Simulation summary

DFT-PBEsol gives a two-dimensional (2D) nanosheet of TiZrNTe$_2$ (isotropic in-plane strain of +1.5%) a nearest-neighbor distance averaged over all atoms of 2.483 Å, a distance between the outermost atomic planes of 6.308 Å, a smallest first-neighbour distance of tellurium of 2.799 Å and a longest Te–neighbour distance in the first coordination sphere of 2.935 Å.
PBE+D3(BJ) predicts that ZrSnSSe3 [P3m1] (on the lattice of TiSnSSe3) has a nearest-neighbor distance averaged over all atoms of 2.631 Å and an average Zr-site bond length (6 nearest neighbors) of 2.611 Å.
DFT-PBE gives GaAlO$_3$ [Cm] ([001]–[010] shear strain: +3.6%) a nearest-neighbor distance averaged over all atoms of 1.841 Å, a smallest first-neighbour distance of aluminum of 1.790 Å and a longest Al–neighbour distance in the first coordination sphere of 2.128 Å.
DFT-PBEsol gives PdRh$_2$O$_4$ [Fd$\bar{3}$m] (with the lattice vectors of CuRh$_2$O$_4$) a nearest-neighbor distance averaged over all atoms of 2.003 Å and an average Pd-site bond length (4 nearest neighbors) of 2.074 Å.